Computed values

According to rev-vdW-DF2, BH3 adsorbed on bare Mo(110) (coverage 0.89 per nm², intact) has a d_min(B_ads-Mo_surf) of 2.29 Å.